DFT results

* Ti2Tl3 in Fdd2: DFT-r2SCAN crystal density 10.95 g/cm³, mean NN distance 2.919 Å, unit-cell parameter a 10.78 Å, length of lattice vector b 14.43 Å, c-axis lattice parameter 5.529 Å, average distance from the Tl site to its 12 nearest neighbors 3.145 Å
* Ni3In in P63/mmc, +4.5% biaxial strain in the (0001) plane, other dimensions held: CHGNet 0.3.0 (machine-learned potential) strain-induced change in total energy 46.09 meV per atom, half-trace of the in-plane stress tensor (compression negative) 10.48 GPa
* MnFe6Ni7 in P4/mmm: PET-OMat-S (machine-learned potential) Hill-averaged shear modulus GH 82.49 GPa, Hill-averaged Young's modulus 211.9 GPa, elastic tensor component C11 304.8 GPa, elastic tensor component C12 23.60 GPa, elastic tensor component C13 141.8 GPa, elastic tensor component C33 280.5 GPa
* Rb4O8ICl3 in Imm2, under uniaxial strain of -1% in the [010] direction: DFT-r2SCAN CBM effective mass 0.92 m_e
* Ni5LiP in P4/mmm, under uniaxial strain of +4.5% in the [110] direction: DFT-r2SCAN DOS near EF (about ±0.2 eV) 0.845 states/eV per atom, spin polarization P close to the Fermi level -55.52 %, maximum spin magnetic moment on a single atom 0.485 μB, strain-induced change in total energy 11.34 meV per atom, uniaxial tensile stress (negative in compression) 6.627 GPa
* Ir5Pd in P4/mmm: DFT-r2SCAN crystal density 20.64 g/cm³, mean NN distance 2.691 Å, unit-cell parameter a 2.723 Å, c-axis lattice parameter 11.59 Å, average distance from the Ir site to its 12 nearest neighbors 2.719 Å
* NaLiCa2I6 in R3: vdW-DF2 (remark: doubtful: it includes the strain energy of another functional's geometry) ΔHf -1.80 eV per atom
* Ca3FeRuO8 in R3m: PET-OMat-S (machine-learned potential) (remark: without LO-TO splitting) highest optical phonon frequency at Γ 853 cm⁻¹